* tetragonal zirconium cobalt silicide ZrCo₂Si₂ (I4/mmm): r2SCAN shear modulus 125 GPa, modulus of elasticity in tension 311 GPa
* K8LiAg7Bi8Cl40 (C2), (11-2) surface: r2SCAN surface energy 0.1 J m⁻²
* orthorhombic Ag₂GeSe₂S (Cmc2₁): HSE06 calculated minimum direct energy gap 1.30 eV, calculated electronic band gap E_g with SOC included 1.05 eV
* orthorhombic Si₂Se (Cmcm), orbitals: Se Si: r2SCAN+rVV10 Se p-projected share of the lowest unoccupied states of the isolated monolayer 0.00 %, proportion of silicon s states at the bottom of the conduction band of a free-standing single layer 22 %, Si p-projected share of the lowest unoccupied states of the isolated monolayer 61 %